DFT results

## [WO(C6H4O2)(C6H5O2)(OH)] in aqueous solution, octahedral, singlet, ligand bound by 3 phenolic O and 1 phenolic OH, protonated at coordinated phenolic O; ligand, in any protonation state: catecholate
ωB97M-V/SMD//B3LYP-D4 with 12 explicit outer waters results
total IAO charge on the outer water molecules: 0.20 e

## fully oxygen-covered TiN(111), with the O adatoms extending the N sublattice and a third of them carrying H, Si atom (in C3H9Si; bonded to 3 C, and to O of the surface) of the adsorbed product of the step O-H* + SiMe3(NMe2) → O-SiMe3* + HNMe2, coverage 1.08 per nm²
r2SCAN+rVV10 results
remark: an idealized termination; the product may have lower forms
Si–C bond length: 1.86 Å
d(Si–O_surf): 1.72 Å
height above the topmost non-hydrogen atom of the adsorbate-free surface: 1.8 Å

## c-elemental silicon, B_i defect, in its lowest form at each charge
DD-r2SCAN results
defect relaxation volume in charge state +1 at EF = E_VBM: -3.4 Å³
relaxation volume ΔV_rel of the +1 charge state, Fermi energy at the conduction band edge: -6.1 Å³
dE_f/dε_∥ ((001) biaxial strain, tension positive, charge state +1, EF = E_VBM): 27 meV/%
strain derivative of the defect formation energy for uniaxial stress along [110] (tensile strain positive), charge state +1, EF at the VBM, minimum over defect orientations: 3 meV/%
max ∂E_form/∂ε for [110] uniaxial stress, tension positive, maximum taken over orientations, charge state q = +1, εF = VBM: 22 meV/%

## wurtzite-type AlN with calcium substituted on 33.3% and tantalum on 16.7% of the cation sites, stress-free, one quasi-random Al24Ca16Ta8N48 cell
r2SCAN+rVV10 results
c-axis longitudinal acoustic velocity with piezoelectric stiffening: 6.18 km s⁻¹